Simulation summary

Hf3V8Cr (P-4m2) by r2SCAN+Gutzwiller → mass enhancement in the Gutzwiller approximation 1.09, Gutzwiller rms local moment √⟨m_z²⟩ at the most magnetic site 2.02 μ_B
tetragonal Sc-Ti-Co-Pd compound Sc$_2$TiCoPd$_8$ (P4/mmm) by r2SCAN+Gutzwiller → mass enhancement in the Gutzwiller approximation 1.02
VCrMn4Co6B6 (Pmm2) by r2SCAN+Gutzwiller → mass enhancement in the Gutzwiller approximation 1.18, Gutzwiller rms local moment √⟨m_z²⟩ at the most magnetic site 1.86 μ_B
NaSc5Ti2VN9 (P3m1) by r2SCAN+Gutzwiller → mass enhancement in the Gutzwiller approximation 1.14, Gutzwiller rms local moment √⟨m_z²⟩ at the most magnetic site 1.66 μ_B
tetragonal Ni-Pd compound Ni$_2$Pd$_3$ (I4/mmm) by r2SCAN+Gutzwiller → mass enhancement in the Gutzwiller approximation 1.39, Gutzwiller rms local moment √⟨m_z²⟩ at the most magnetic site 1.21 μ_B
monoclinic Sc-Zr-Mn-Co compound ScZrMn$_3$Co (Cm), bands: pbesol by PBEsol+Gutzwiller → mass enhancement in the Gutzwiller approximation 1.25, Sommerfeld coefficient γ per formula unit in the Gutzwiller approximation 43.4 mJ/(mol K²), Gutzwiller rms local moment √⟨m_z²⟩ at the most magnetic site 1.98 μ_B